First-principles data

Task: estimate the SevenNet-0 (machine-learned potential) result for HfN (P6_3/mmc, #194).
Answer: θD^el 435.4 K
Experimentally, HfN (NaCl type, Fm-3m) has a Debye temperature of 291 K (298 K, diffraction, X-ray Debye-Waller factors).